Formula  System  Method  Remark  Result
oxygen-vacancy–nitrogen complex near the interface of an amorphous Al2O3 film on amorphous In3GaZn2O8  d_int = 0.4 Å (in a-Al2O3, from interface #2)  HSE06  one site in one model  total spin magnetisation in charge state +1 0.00 μ_B; nearest-neighbor distance of the N atom, to O, charge state +1 1.482 Å; net atomic charge on the N atom from IAO population analysis, charge state +1 -0.68 e
chlorine ad-atom on a free-standing GaSe sheet one layer thick  -  HSE06  such sites, shapes and spins missed their lab check  total spin magnetisation (q = +1) 0.0 μ_B; d_min(Cl–Ga) in charge state +1 2.15 Å; Bader partial charge on the Cl atom, cell charge +1 -0.58 e; total spin magnetisation (q = 0) 1 μ_B; d_min(Cl–Ga) in charge state 0 2.18 Å; vertical height of Cl above the outermost atomic layer of the monolayer, charge state 0 2.75 Å
Mo_i within the layer of freestanding monolayer MoS2 (2H phase) under a biaxial tensile strain of 2%  -  HSE06  such sites, shapes and spins missed their lab check  total spin magnetisation (q = +1) 1 μ_B; total spin magnetisation (q = 0) 0.0 μ_B; total spin magnetisation (q = -1) 1 μ_B
H atom in an interstitial position near the boundary between orthorhombic Hf0.5Zr0.5O2(100) and amorphous SiO2  amorphous SiO2 layer, 2.8 Å away from interface 2, bonded to 1 oxygen when the charge is +1, and to 1 silicon and 1 zirconium when it is -1  HSE06  one site in one model; its depth differs with its charge  total spin magnetisation in charge state +1 0.00 μ_B; nearest-neighbor distance of the H atom, to O, charge state +1 0.974 Å; net atomic charge on the H atom from IAO population analysis, charge state +1 0.40 e
Ti on Ga's site with added H near the interface of amorphous Al2O3 on amorphous InGa3Zn2O8  2.2 Å into the amorphous InGa3Zn2O8 from interface 1  HSE06  one site in one model  total spin magnetisation in charge state 0 0.00 μ_B
Cl_Se defect in a free-standing 1T-HfSe2 monolayer  -  HSE06  such sites, shapes and spins missed their lab check  total spin magnetisation (q = +1) 0.0 μ_B; d_min(Cl–Hf) in charge state +1 2.73 Å; Bader partial charge on the Cl atom, cell charge +1 -0.75 e
Ga vacancy near the interface of Al2O3 on GaN(0001)  interface 1: Ga-polar GaN(0001) against Al2O3, site 0.8 Å into GaN with 3 N and 1 O neighbours  HSE06  one site in one model  total spin magnetisation in charge state -1 2 μ_B; d(N–N), shortest across the vacancy in the -1 charge state 3.45 Å; Hirshfeld spin on the main spin-bearing atom, N, q = -1 0.76 μ_B
Sn on In's site beside a vacancy of Se in free-standing monolayer InSe  -  HSE06  such sites, shapes and spins missed their lab check  total spin magnetisation (q = 0) 1 μ_B; d_min(Sn–Se) in charge state 0 2.67 Å; Bader partial charge on the Sn atom, cell charge 0 0.49 e; total spin magnetisation (q = -1) 0.0 μ_B; d_min(Sn–Se) in charge state -1 2.69 Å; Bader partial charge on the Sn atom, cell charge -1 0.52 e